First-principles data

compound  theory  remark  result
reaction RuCp(CO)* → Ru(Cp)* + CO* on Ru(10-11)  rev-vdW-DF2  -  Ru-C bond length in the transition state (breaking bond) 2.42 angstrom; absolute value of the transition-state imaginary frequency, frozen slab 100 cm⁻¹; total net Bader charge of the adsorbed species in the TS geometry -0.11 e; ZPE correction to the forward barrier 0.00 eV
gas-phase reaction SnOF2⁻ → SnF2⁻ + O  ωB97M-V//ωB97X-D3(BJ)  not checked against measurements  fragmentation energy at 0 K 3.85 eV